[PET-MAD corrected by r2SCAN, by heating in classical dynamics] NaTaN2 [R3], temperature: 1200: Ts (first symmetry-changing transition of the MD-averaged structure, DFT-corrected ML potential) = 788 K